Computed values

Within DFT-r2SCAN, Ti2WB2C2 [P-6m2] is found to have a volume of 9.5 Å³ per atom.
Within DFT-HSE06, Ca2CuTaO6 [P21/c] is found to have a calculated band-gap energy of 2.46 eV.